SrMgAl4 in P6/mmm, (10-10) surface, 8.0 Å film / r²SCAN+SOC / E_surf 1.00 J m⁻²
Pb2CdS2Se(010) in P1, 4.2 Å slab / HSE06 / calculated VBM–CBM gap 2.33 eV